Simulation summary

AM05 gives P substituting for S (site 2 of 3) in K3HWOS4 (Pmn21) (1 in 16) (remark: doubtful: it includes the strain energy of another functional's geometry) a ΔE_sub of 2.8 eV. DFT (r2SCAN) predicts that AsLa₂P (R3̄m) (remark: doubtful: the gap is so narrow that the bands may be crossed or inverted) has a theoretical lowest direct bandgap of 0.371 eV. OFR2 predicts that AuIn₂La₃Mg₃ (P31m) has a density of states N(E) averaged over approximately EF ± 0.4 eV of 0.851 states/eV per atom. DFT (r2SCAN) gives a hafnium-on-titanium substitution in B11 AgTi (1 in 16) a density of states N(E) averaged over approximately EF ± 0.4 eV of 0.509 states/eV per atom.